## Au2In2Sb (P-3m1, no. 164)
DFT-PBEsol results
lowest zone-center optical phonon frequency (negative if imaginary): 50.62 cm⁻¹